First-principles data

| Compound | Symmetry | Case | Theory | Result |
|---|---|---|---|---|
| M'-type GdTaO4 | - | (010) facet, 5.5 Å thick film | GGA-PBEsol | theoretical band gap 3.36 eV |
| trigonal AlGa3S4F4 | P3m1, No. 156 | - | HSE06+D3 | CBM effective mass 0.30 m0 |